Ni7As2Te (I4/mmm, no. 139), (1 0 0) surface plane, 7.6 Å thin film; HSE06; workfunction 4.81 eV
In4PdIrBa2 (Amm2, no. 38), (0 1 0) surface plane, 6.8 Å thin film; PBEsol; workfunction 3.12 eV
Ti4CoAl3 (Cm), (010) surface, 7.5 Å film; rev-vdW-DF2; workfunction 3.89 eV
Zr4SiC2P (P-6m2), (11-20) surface, 8.4 Å film; r2SCAN; workfunction 3.06 eV
HfN (P63/mmc, no. 194), (10-10) surface plane, 8.1 Å thin film; r2SCAN+D3(BJ); workfunction 3.93 eV [experiment: HfN (Fm-3m): work function = 3.7 eV]
Ni3Sr2, film with its surfaces parallel to the (100) planes, ca. 8 Å thick, outermost strontium exchanged for barium; r2SCAN (remark: doubtful: the cell isn't fully relaxed); workfunction 2.16 eV
Ga4Ir5Nb (P4/mmm, no. 123), (1 1 0) surface plane, 4.2 Å thin film; r2SCAN; workfunction 4.90 eV
Au4VHf (P4/mmm, no. 123), (1 0 1) surface plane, 6.4 Å thin film; PBEsol; workfunction 4.78 eV
ZnLa3N (R-3c, no. 167), (11-20) surface plane, 7.0 Å thin film; r2SCAN; workfunction 2.25 eV
Fe3Pt2Pd, (101) film, about 10 Å thick ({301} on the underlying tetragonal axes), with Mn for the outermost Pt; PBEsol; workfunction 4.26 eV
CaZn3Ge2 (C2/m), (100) surface, 14.4 Å film; r2SCAN; workfunction 4.27 eV
V3Ti (P4/nmm, no. 129), (1 0 0) surface plane, 4.5 Å thin film; r2SCAN+rVV10; workfunction 3.69 eV